First-principles data

Compound & Symmetry & Theory & Square root of the one-axis MSD of calcium atoms at 298 K calculated with r²SCAN+U [Å] & Average vibrational frequency of Ca atoms (r2SCAN+U) [1/cm] \\
\hline
Ca4Cu5O10 & Cmme & harmonic phonons (r2SCAN+U, with PBEsol+U's Born charges) & 0.09 & 219 \\